Computed values

Q: What does GFN1-xTB (tight binding) give for TiO2(B) (space group C2/m) (+4.5% shear strain between [001] and [010])?
A: The calculated smallest direct gap is 2.107 eV.
Measurements on unstrained TiO2 (anatase, I41/amd) find a smallest direct gap of 3.5 eV.